First-principles data

| Crystal | Space group | Case | Method | Remark | Result | experiment |
|---|---|---|---|---|---|---|
| ordered ZrSi0.5Ge0.5 | Pmn2_1, orthorhombic | (1 0 0) surface plane, 9.6 Å film | PBEsol | - | average nearest-neighbor distance ⟨d_NN⟩ 2.589 Å; slab thickness d between the centres of the outermost atoms 7.867 Å; shortest interatomic contact 2.467 Å | - |
| AlCu4 | R-3m, rhombohedral | (10-11) surface plane, 9.2 Å film | WC | doubtful | total DOS at the Fermi energy 0.361 states/eV per atom | - |
| AuIn2Sb3 | Imm2, orthorhombic | (0 1 0) surface plane, 20.9 Å film | r²SCAN+rVV10 | - | surface energy γ 0.6 J m-2 | - |
| GaInO3 | R3c, rhombohedral | - | r2SCAN | - | bulk elastic modulus 186 GPa | - |
| Pd | Fm-3m | (111) surface, 17.9 Å film | PBEsol | - | N(E) within ~0.2 eV of E_F 2.215 states/eV per atom | - |
| NiPt2Te3 | C2/m, monoclinic | (0 0 1) surface plane, 7.6 Å film | PBEsol | - | E_vac − E_F 4.7 eV | - |
| ordered PbSe0.2Te0.8 | R-3m, rhombohedral | - | LAK | - | computed maximum gap around the Fermi energy 1.075 eV; computed energy gap between occupied and unoccupied states 1.075 eV | - |
| orthorhombic F2Sn | - | (0 0 1) surface plane, 12.4 Å film | HSE06@PBE | doubtful: the cells may differ in a second way, such as a distortion that only some of them made, so their differences needn't come from the stated change | computed VBM–CBM gap 4.3 eV | - |
| 4H-S2Sn | - | 2D form, 2 layers | PBE+D3 | - | ionization potential (IP) 6.9 eV | S2Sn (P-3m1): ionisation energy = 6.44 eV (single crystal, 300 K, slight surface contamination, possible band bending, XPS) |
| alpha-cristobalite O2Si | - | (1 0 0) surface plane, 7.5 Å film | PBEsol | - | average nearest-neighbor distance ⟨d_NN⟩ 1.622 Å; slab thickness d between the centres of the outermost atoms 4.572 Å; shortest interatomic contact 1.616 Å | - |
| AlGa5S3Se3 | - | neutral Ga vacancy (next to 1 Al, 2 S and 1 Se) in a sheet, 36-atom cell, from the pure elements | LDA | doubtful: it includes the strain energy of another functional's geometry | ΔE_f 2.5 eV | - |
| TiPtNiAl3 | Amm2 | Mg substituting for Ti, 25% Mg | LAK | - | N(E) within ~0.4 eV of E_F 0.484 states/eV per atom | - |